With PBEsol, we obtain for P2S2Te (space group I4/mmm, No. 139) a density of states within about 0.2 eV of the Fermi level of 0.290 states/eV per atom.
Calculations on ordered Ta0.75Nb0.25Ru (space group I4/mmm, No. 139) with HSE06 yield a density of states within about 0.2 eV of the Fermi level of 0.582 states/eV per atom.
Calculations on CTe14 (space group R-3m, No. 166) with r²SCAN+rVV10+SOC yield a volume of 40.0 Å³/atom.
With LDA, we obtain for rock-salt YAs a density of states within about 0.2 eV of the Fermi level of 0.116 states/eV per atom, a shear modulus (Hill average) of 58.84 GPa, a Young's modulus (Hill average) of 145.2 GPa, an elastic constant C11 of 222.2 GPa, an elastic constant C12 of 25.45 GPa and an elastic constant C44 of 41.14 GPa.